AlZn₂CuSe₄ [I4̄2m, no. 121] was studied in a thermal average over PBEsol's bands (fitted to HSE06's, with spin-orbit coupling), where its m*_h,cond (HSE06 bands) equals 0.847 m₀.
Within a thermal average over PBEsol's bands (fitted to HSE06's, with spin-orbit coupling), hexagonal delafossite copper scandium oxide is found to have a m*_h,cond (HSE06 bands) of 3.377 m₀.
Within a thermal average over PBEsol's bands (fitted to HSE06's, with spin-orbit coupling), defect chalcopyrite cadmium aluminum selenide is found to have a m*_h,cond (HSE06 bands) of 1.343 m₀.
RhSbSe [P2₁3, no. 198] was studied in a thermal average over PBEsol's bands (fitted to HSE06's, with spin-orbit coupling), where its m*_h,cond (HSE06 bands) equals 0.348 m₀.
Within a thermal average over PBEsol's bands (fitted to HSE06's, with spin-orbit coupling), Be2TeS [I-42d] is found to have a m*_h,cond (HSE06 bands) of 0.767 m₀.
Within a thermal average over PBEsol's bands (fitted to HSE06's), Si₂S₃ [Pnma, no. 62] is found to have a m*_h,cond (HSE06 bands) of 0.695 m₀.
ordered ZnTe₀.₅Se₀.₅ [I4̄2d, no. 122] was studied in a thermal average over PBEsol's bands (fitted to HSE06's, with spin-orbit coupling), where its m*_h,cond (HSE06 bands) equals 0.581 m₀.
MgZrN2 [I41/amd] was studied in a thermal average over PBEsol's bands (fitted to HSE06's, with spin-orbit coupling), where its m*_h,cond (HSE06 bands) equals 0.716 m₀.
pyrite-type CdS₂ was studied in a thermal average over PBEsol's bands (fitted to HSE06's), where its m*_h,cond (HSE06 bands) equals 0.575 m₀.
Within a thermal average over PBEsol's bands (fitted to HSE06's, with spin-orbit coupling), ordered Cd₀.₅Zn₀.₅Se [P4̄m2, no. 115] is found to have a m*_h,cond (HSE06 bands) of 0.715 m₀.